First-principles data

When cubic Ge4Te3S (space group No. 221) is calculated with PBE (remark: doubtful: the cell and its end members may not have kept one structure), the energy of mixing from GeS and GeTe in the Fm-3m structure is 67.98 meV/atom.
We ran RPBE on Ge2TeS (space group P4/mmm) and found that its energy of mixing from GeS and GeTe in the Fm-3m structure is 95.67 meV/atom.